Simulation summary

glassy SiO2 of low density, one HF molecule, lowest-energy site in one cell, centered 2.65 Å from the nearest atom of the pristine glass, shortest contact H–O 1.71 Å by r²SCAN+rVV10 (remark: not checked against measurements; the glass is a bond-switching model) -> energy of solution from the gas phase (negative if energetically favourable) -0.48 eV, zero-point energy correction to the solution energy 0.07 eV
extra Cu atom in amorphous SiOₓ with x = 1.75, net charge +2, Fermi energy at midgap, cell average over ground-state sites by DFT (r2SCAN) (remark: not checked against measurements; the glass is a bond-switching model; charge or spin leaves the guest in some cells) -> heat of solution relative to bulk Cu 5.85 eV, dissolution energy with respect to a free Cu atom 1.95 eV
Mo_i in amorphous W36Si14N50, geometry-optimized from the largest cavities, site average by PBEsol on r²SCAN geometries (remark: not checked against measurements; a learned potential made the glass; the glass settled further at some sites) -> heat of solution relative to bulk Mo 0.14 eV
trigonal diniobium nitride (P-31m), W_i by optB86b-vdW on r²SCAN geometries (remark: not checked against measurements; a lower, disordered structure isn't counted; it pushes an atom of N off its site) -> heat of solution of W from bulk tungsten 7.43 eV